Simulation summary

compound & space group & functional & result \\
\hline
Y3Mg2CrS8 & R-3m & r²SCAN & electric field gradient V_zz at Y 2.86 ×10²¹ V/m²; electric field gradient asymmetry η at the yttrium nucleus 0.39; electric field gradient V_zz at Mg 0.058 ×10²¹ V/m²; electric field gradient asymmetry η at the magnesium nucleus 0.03; magnitude of C_Q(Mg) 0.278 MHz; highest NQR transition frequency for Mg 0.083 MHz \\
strontium cobalt fluoride (SrCoF6) & R-3, no. 148 & r2SCAN+U & electric field gradient V_zz at Sr 1.48 ×10²¹ V/m²; electric field gradient asymmetry η at the strontium nucleus 0.00; magnitude of C_Q(Sr) 10.9 MHz; highest NQR transition frequency for Sr 1.82 MHz; electric field gradient V_zz at Co 14.6 ×10²¹ V/m²; electric field gradient asymmetry η at the cobalt nucleus 0.00 \\
yttrium indium oxide (YInO3) & P6_3/mmc, no. 194 & r²SCAN & electric field gradient V_zz at Y 13.3 ×10²¹ V/m²; electric field gradient asymmetry η at the yttrium nucleus 0.00; electric field gradient V_zz at In -8.97 ×10²¹ V/m²; electric field gradient asymmetry η at the indium nucleus 0.00; magnitude of C_Q(In) 167 MHz; highest NQR transition frequency for In 27.9 MHz \\
K4Nb2OS10 & Pca2_1, no. 29 & r2SCAN+rVV10 & electric field gradient V_zz at O -2.91 ×10²¹ V/m²; electric field gradient asymmetry η at the oxygen nucleus 0.42; magnitude of C_Q(O) 1.80 MHz; highest NQR transition frequency for O 0.523 MHz \\
Sc5IrGa2 & I4/mcm & r²SCAN & electric field gradient V_zz at Ga -3.70 ×10²¹ V/m²; electric field gradient asymmetry η at the gallium nucleus 0.25; magnitude of C_Q(Ga) 15.3 MHz; highest NQR transition frequency for Ga 7.73 MHz \\
zinc tin oxide (Zn2Sn3O8) & C2/m, no. 12 & r²SCAN & electric field gradient V_zz at Zn 2.31 ×10²¹ V/m²; electric field gradient asymmetry η at the zinc nucleus 0.45; magnitude of C_Q(Zn) 6.83 MHz; highest NQR transition frequency for Zn 1.97 MHz \\
InRhO3 perovskite & - & r²SCAN & electric field gradient V_zz at In -9.79 ×10²¹ V/m²; electric field gradient asymmetry η at the indium nucleus 0.63; magnitude of C_Q(In) 183 MHz; highest NQR transition frequency for In 29.5 MHz; electric field gradient V_zz at Rh 7.27 ×10²¹ V/m²; electric field gradient asymmetry η at the rhodium nucleus 0.50 \\
SrPtSn intermetallic & C2/m, no. 12 & r²SCAN & electric field gradient V_zz at Sr -5.07 ×10²¹ V/m²; electric field gradient asymmetry η at the strontium nucleus 0.20; magnitude of C_Q(Sr) 37.4 MHz; highest NQR transition frequency for Sr 6.21 MHz; electric field gradient V_zz at Sn 17.4 ×10²¹ V/m²; electric field gradient asymmetry η at the tin nucleus 0.91 \\
Y3RhPtIn3Ge & P-6, no. 174 & r²SCAN & electric field gradient V_zz at Y -1.79 ×10²¹ V/m²; electric field gradient asymmetry η at the yttrium nucleus 0.76; electric field gradient V_zz at Rh 5.59 ×10²¹ V/m²; electric field gradient asymmetry η at the rhodium nucleus 0.00; electric field gradient V_zz at In 12.1 ×10²¹ V/m²; electric field gradient asymmetry η at the indium nucleus 0.01 \\
RbNa2PSe4 & P-421c & r2SCAN+rVV10 & electric field gradient V_zz at Rb -2.88 ×10²¹ V/m²; electric field gradient asymmetry η at the rubidium nucleus 0.00; magnitude of C_Q(Rb) 9.28 MHz; highest NQR transition frequency for Rb 4.64 MHz; electric field gradient V_zz at Na -0.94 ×10²¹ V/m²; electric field gradient asymmetry η at the sodium nucleus 0.21 \\
Sc2ZrZn3 intermetallic & P4/mmm, no. 123 & r²SCAN & electric field gradient V_zz at Sc -0.77 ×10²¹ V/m²; electric field gradient asymmetry η at the scandium nucleus 0.00; magnitude of C_Q(Sc) 4.10 MHz; highest NQR transition frequency for Sc 0.878 MHz; electric field gradient V_zz at Zr 2.57 ×10²¹ V/m²; electric field gradient asymmetry η at the zirconium nucleus 0.00 \\
BaPdInSn2 intermetallic & I4mm, no. 107 & r²SCAN & electric field gradient V_zz at Sn 16.6 ×10²¹ V/m²; electric field gradient asymmetry η at the tin nucleus 0.59 \\
barium niobium fluoride (BaNbF6) & R-3m, no. 166 & r²SCAN & electric field gradient V_zz at Ba 10.7 ×10²¹ V/m²; electric field gradient asymmetry η at the barium nucleus 0.00; magnitude of C_Q(Ba) 61.3 MHz; highest NQR transition frequency for Ba 30.6 MHz; electric field gradient V_zz at Nb -18.5 ×10²¹ V/m²; electric field gradient asymmetry η at the niobium nucleus 0.00 \\
BaZnGa3 & I4mm & r²SCAN & electric field gradient V_zz at Ba 4.12 ×10²¹ V/m²; electric field gradient asymmetry η at the barium nucleus 0.00; magnitude of C_Q(Ba) 23.5 MHz; highest NQR transition frequency for Ba 11.8 MHz; electric field gradient V_zz at Zn -0.56 ×10²¹ V/m²; electric field gradient asymmetry η at the zinc nucleus 0.00 \\
H9Si3N & P-1, no. 2 & r2SCAN+rVV10 & electric field gradient V_zz at N -4.81 ×10²¹ V/m²; electric field gradient asymmetry η at the nitrogen nucleus 0.01; magnitude of C_Q(N) 2.38 MHz; highest NQR transition frequency for N 1.79 MHz \\
Cu4Zn3Al intermetallic & I4/mmm, no. 139 & r²SCAN & electric field gradient V_zz at Cu -0.59 ×10²¹ V/m²; electric field gradient asymmetry η at the copper nucleus 1; magnitude of C_Q(Cu) 3.14 MHz; highest NQR transition frequency for Cu 1.81 MHz; electric field gradient V_zz at Al -0.07 ×10²¹ V/m²; electric field gradient asymmetry η at the aluminum nucleus 0.00 \\